Computed values

formula, symmetry, functional, remark, result
AlInN5Sc2Y, Cm, LDA, -, mean electron effective mass 0.41 electron masses
manganese mercury sulfide MnHgS2, P3m1, SevenNet-0 (machine-learned potential), -, lowest optical phonon at the zone centre (negative if imaginary) 17.91 cm⁻¹
WS3, P4/ncc, PET-MAD-S 1.6 (machine-learned potential), doubtful: it relaxed to a cell whose proportions differ from the given one's by over 8%, volume 22.6 Å³ per atom
PbZn3SSe3, Pmm2, PBEsol, -, formation energy -0.53 eV per atom